{"compound": "PbSb2O6-type CaSb₂O₆", "space_group": "#162", "method": "r2SCAN", "quadrupole coupling size (Sb) [MHz]": 64.3, "highest NQR line (Sb) [MHz]": 19.3, "field gradient Vzz (O) [×10²¹ V/m²]": -9.23, "field gradient's asymmetry (O)": 0.79, "quadrupole coupling size (O) [MHz]": 5.71, "highest NQR line (O) [MHz]": 1.56}
{"compound": "potassium lithium rhodium fluoride (KLi₂RhF₆)", "space_group": "#15", "method": "r2SCAN", "quadrupole coupling size (Li) [MHz]": 0.046, "highest NQR line (Li) [MHz]": 0.025, "field gradient Vzz (Rh) [×10²¹ V/m²]": -3.44, "field gradient's asymmetry (Rh)": 0.10}